r2SCAN+rVV10 with HSE06 band edges predicts that a missing La atom (v_La) in BaLaAgSe2S in Cmcm, No. 63 (remark: further charges may be stable) has a number of unpaired electrons (q = +3) of 0.00, a number of unpaired electrons (q = +1) of 0.00, a number of unpaired electrons (q = -1) of 0.00, a number of unpaired electrons (q = -2) of 1 and a number of unpaired electrons (q = -3) of 0.00.